{"formula": "CsMg4PAs2", "sg": "P4/mmm", "case": "at 3 GPa", "xc": "r2SCAN", "change in volume [%]": -8.014}
{"formula": "Sr6Ca2N4Se", "sg": "R3m, #160", "xc": "OFR2", "remark": "doubtful: it includes the strain energy of another functional's geometry", "energy of mixing from Ca8N4Se and Sr8N4Se in the F-43m structure [meV/atom]": -1.074}
{"formula": "CsIF6", "sg": "R-3, #148", "xc": "PBEsol", "mean electron mass [m_e]": 2.51}
{"formula": "YTeF", "sg": "P-6m2, #187", "xc": "LAK", "volume [Å³/atom]": 21.8}
{"formula": "CrP", "sg": "Cmcm, #63", "xc": "rev-vdW-DF2", "density of states within about 0.2 eV of the Fermi level [states/eV per atom]": 0.939, "mean Fermi velocity [10⁵ m/s]": 2.498}
{"formula": "SbNbO4", "sg": "Cmc2_1, #36", "case": "-1.6% isotropic strain within the (001) plane", "xc": "HSEsol", "theoretical band gap [eV]": 3.27, "experiment": "unstrained SbNbO4 (Pna21): band gap 3.1 eV (powder)"}
{"formula": "La3Y3In3Mg2Al", "sg": "Imm2", "xc": "HSEsol", "density of states within about 0.4 eV of the Fermi level [states/eV per atom]": 0.469}
{"formula": "CaBi2HfO6", "sg": "R3, #146", "case": "-3.6% biaxial strain in (0001), no Poisson relaxation", "xc": "r2SCAN", "lowest optical phonon at the zone centre (negative if imaginary) [cm⁻¹]": 85.30}